DFT results

According to r²SCAN+SOC, HoPtBi in F-43m (remark: The undoped crystal's own electrons and holes change the coefficient by 10 μV/K or more up to 10¹⁹ per cm³ at 300 K, up to 10²⁰ at 600 K and up to 10²⁰ at 900 K, and the second set's often at heavier doping and lower temperature too. Those values, of which some even have their sign reversed, hang on the overlap, and on giving electrons and holes the same relaxation time. In the DFT code and without spin-orbit coupling, HSE06 gives these bands no gap) has an intrinsic electrical conductivity divided by the relaxation time at room temperature of 6.3 ×10¹⁸ per Ω m s, an intrinsic electrical conductivity divided by the relaxation time at 600 K of 8.9 ×10¹⁸ per Ω m s and an intrinsic electrical conductivity divided by the relaxation time at 900 K of 12 ×10¹⁸ per Ω m s.